DFT results

ZrTiAs2Te2 (Imm2), neutral As-on-Ti antisite, 30-atom cell, from the pure elements
functional: DFT-HSE06
remark: doubtful: it includes the strain energy of another functional's geometry
formation energy: 4.35 eV

Zr₄AuGa (#124), neutral Au on the Zr site (Au_Zr), supercell size: 24 atoms, reference: pure elements
functional: DFT-PBEsol
formation energy: -0.02 eV

LiLuTe2 (P-3m1), neutral Te vacancy, 36-atom cell, from the pure elements
functional: r2SCAN+rVV10
formation energy: 4.37 eV

InGaPSb (#25), neutral In on the Sb site (In_Sb) (next to 4 In), supercell size: 32 atoms, reference: pure elements
functional: DFT (LDA)
remark: doubtful: it includes the strain energy of another functional's geometry
formation energy: 0.82 eV

HfTiSe₂Te₂ (#164), neutral Se on the Te site (Se_Te), supercell size: 54 atoms, reference: pure elements
functional: rVV10
formation energy: -0.82 eV

BaCa₂LaNi (#123), neutral Ca on the La site (Ca_La), supercell size: 30 atoms, reference: pure elements
functional: DFT (LDA)
remark: doubtful: it includes the strain energy of another functional's geometry
formation energy: 0.11 eV

Cd3Hg2Se2Te3 (Cm), neutral Te vacancy (next to 4 Cd), 30-atom cell, from the pure elements
functional: DFT-HSE06
remark: doubtful: it includes the strain energy of another functional's geometry
formation energy: 2.90 eV

Cu₈In₃Sn (#156), neutral In on the Cu site (In_Cu) (site 1 of 4), supercell size: 36 atoms, reference: pure elements
functional: DFT-HSE06
remark: doubtful: it includes the strain energy of another functional's geometry
formation energy: 1.10 eV

InGa₂Al₂N₅ (#44), neutral missing Ga atom (v_Ga), supercell size: 30 atoms, reference: pure elements
functional: DFT-r2SCAN
formation energy: 7.34 eV

LiGeBiTe₃ (#156), neutral Te on the Bi site (Te_Bi), supercell size: 24 atoms, reference: pure elements
functional: DFT (LDA)
remark: doubtful: it includes the strain energy of another functional's geometry
formation energy: 1.29 eV

La₂Au₄Ga₃Si (#115), neutral Si on the Ga site (Si_Ga) (4-fold site), supercell size: 30 atoms, reference: pure elements
functional: DFT-r2SCAN
formation energy: 0.33 eV

Sr4TiCoO8 (Cmmm), neutral Sr vacancy (site 2 of 2), 28-atom cell, from the pure elements
functional: DFT-HSE06
formation energy: 9.41 eV